* hexagonal SnGaHf4N2(11-20) slab (space group P-6m2, no. 187), slab thickness = 8.0 Å: PET-OMAD-S (machine-learned potential) surface formation energy 1.76 J/m^2
* tetragonal In2Zr9Sc (space group P4/mmm, no. 123), v_Zr (q = 0) (site 3 of 4), supercell size: 24 atoms: DFT-PBEsol electronic density of states near the Fermi level (within about 0.4 eV) 1.107 states/eV per atom
* monoclinic SnSi5C6 (space group Cm, no. 8), v_Si (q = 0) (site 1 of 5), supercell size: 36 atoms: LAK (remark: doubtful: the moment doesn't fit the electron count, so bands are partly filled on this k-mesh) total magnetic moment per cell 1.747 μ_B, maximum atom-resolved spin moment 0.393 μ_B
* Sr4Ca3Zn2 (space group C2/m): DFT-PBEsol (remark: without LO-TO splitting) top zone-centre optical mode 164 cm⁻¹
* hexagonal Pt2B (space group P63/mmc, no. 194): DFT-PBEsol electronic density of states near the Fermi level (within about 0.4 eV) 0.496 states/eV per atom
* tetragonal CrZr2HfN4 (space group I-4m2, no. 119): DFT-HSE06 electronic density of states near the Fermi level (within about 0.4 eV) 0.235 states/eV per atom, spin polarization P close to the Fermi level 18.44 %, maximum atom-resolved spin moment 3.079 μ_B
* monoclinic Tl5Br4I(100) slab (space group C2/m, no. 12), slab thickness = 13.5 Å: mBEEF calculated direct band gap 2.932 eV
* tetragonal GaFe2CrC (space group P4/mmm, no. 123), v_C (q = 0), supercell size: 30 atoms: DFT-PBEsol electronic density of states near the Fermi level (within about 0.4 eV) 0.952 states/eV per atom, spin polarization P close to the Fermi level -12.35 %, total magnetic moment per cell 20.94 μ_B, maximum atom-resolved spin moment 1.470 μ_B